DFT results

compound, case, theory, result
In-doped rocksalt GaN with 41.7% of the cation sites substituted, "σ = 0, single SQS configuration, Ga28In20N48", r2SCAN+rVV10, mean Bader charge of Ga 1.67 e; mean Bader charge of In 1.67 e; mean Bader charge of N -1.67 e
"GaN with 50% cation-site Sc doping in the layered-hexagonal (h-BN-type) phase, layers held planar", "on a wurtzite-phase (0001) template at +3% epitaxial strain, single quasirandom Ga24Sc24N48 supercell", r2SCAN+rVV10, mean Bader charge of Ga 1.66 e; mean Bader charge of Sc 1.89 e; mean Bader charge of N -1.77 e
hexagonal wurtzite GaN, "(0001) epitaxial film, in-plane biaxial strain +1%", r2SCAN+rVV10, mean Bader charge of Ga 1.67 e; mean Bader charge of N -1.67 e
polar Pca2₁ ZrO2 with cation-site fractions of 3.12% Ga and 3.12% Nb, "σ = 0, single SQS configuration, Zr30GaNbO64", r2SCAN+rVV10, mean Bader charge of Ga 2.01 e; mean Bader charge of Zr 2.69 e; mean Bader charge of Nb 2.88 e; mean Bader charge of O -1.34 e
zinc blende GaN co-doped with 8.33% Ca and 8.33% Si on the cation sites, "σ = 0, single SQS configuration, Ga40Ca4Si4N48", r2SCAN+rVV10, mean Bader charge of Ga 1.64 e; mean Bader charge of Si 3.12 e; mean Bader charge of Ca 1.44 e; mean Bader charge of N -1.75 e
"GaN with 33.3% cation-site Y doping in the layered-hexagonal (h-BN-type) phase, layers held planar", "σ = 0, single SQS configuration, Ga32Y16N48", r2SCAN+rVV10, mean Bader charge of Ga 1.62 e; mean Bader charge of Y 1.99 e; mean Bader charge of N -1.74 e
rock-salt phase of GaN containing 4.17 at.% Be (cation basis) and 4.17 at.% O (anion basis), "σ = 0, single SQS configuration, Ga46Be2N46O2", r2SCAN+rVV10, mean Bader charge of Ga 1.77 e; mean Bader charge of Be 1.73 e; mean Bader charge of N -1.78 e; mean Bader charge of O -1.39 e
Sc-doped rocksalt GaN with 41.7% of the cation sites substituted, "σ = 0, single SQS configuration, Ga28Sc20N48", r2SCAN+rVV10, mean Bader charge of Ga 1.69 e; mean Bader charge of Sc 1.92 e; mean Bader charge of N -1.78 e